Crystal  Space group  System  Functional  Remark  Result
rhombohedral RhTe6I3  R-3c  temperature: 300 K  r2SCAN+rVV10  -  median velocity of phonons carrying heat along the best-conducting direction 1.0 km s⁻¹; median lifetime of heat-carrying phonons along the direction of highest thermal conductivity 7.5 ps
trigonal NiAs2O6  P-31m  -  r2SCAN+U  -  298 K rms displacement ⟨u_c²⟩^(1/2) of nickel atoms 0.068 Å; 298 K rms displacement ⟨u_⊥c²⟩^(1/2) of nickel atoms 0.066 Å; 298 K rms displacement ⟨u_c²⟩^(1/2) of arsenic atoms 0.060 Å; 298 K rms displacement ⟨u_⊥c²⟩^(1/2) of arsenic atoms 0.049 Å; 298 K rms displacement ⟨u_c²⟩^(1/2) of oxygen atoms 0.068 Å; 298 K rms displacement ⟨u_⊥c²⟩^(1/2) of oxygen atoms 0.063 Å
orthorhombic Ca2PO3N  Pnma  N 1s core level, reference: TiN, in space group 225  r2SCAN  -  binding energy below the valence band edge 395.01 eV; core-electron binding energy shift (ΔCEBE) -2.16 eV; core-level shift excluding final-state screening -3.82 eV; core-level shift due to final-state effects 1.67 eV
orthorhombic lithium metagermanate (Li2GeO3)  Cmc2_1  -  r2SCAN  signs depend on the cell's orientation  Pockels coefficient r33 1.83 pm/V; Pockels coefficient r42 -0.58 pm/V; Pockels coefficient r13 0.20 pm/V; Pockels coefficient r23 -0.14 pm/V; Pockels coefficient r51 -0.07 pm/V